Crystal	Case	Functional	d$_{min}$(Pt_ads-Pt_surf) [Å]	Longest platinum-carbon bond length in the adsorbate [Å]	Longest C-C bond length in the adsorbate [Å]
Pt(cod) adsorbed on Pt(111)	cod: 1,5-cyclooctadiene	rev-vdW-DF2	2.58	2.20	1.55